Calculated properties

Within rVV10, GaB3N2As2 (Pmm2) (at 4 GPa) is found to have a longest As–neighbour distance in the first coordination sphere of 2.150 Å and a volume change of -8.696 %.
Within PBE+D3(BJ), orthorhombic arsenic (-1.5% strain applied along the [001] axis) is found to have a longest As–neighbour distance in the first coordination sphere of 2.515 Å and an avg. transverse strain εT of 0.274 %.
Fe2AsSb (Amm2) (+2% biaxial strain in the (001) plane) was studied in GGA-PBEsol, where its longest As–neighbour distance in the first coordination sphere equals 2.472 Å and its out-of-plane strain normal to (001) equals -2.113 %.
Within GGA-PBE, ZnAs (Pbca) (+1.2% uniaxial strain along [010]) is found to have a longest As–neighbour distance in the first coordination sphere of 2.708 Å and an avg. transverse strain εT of -0.310 %.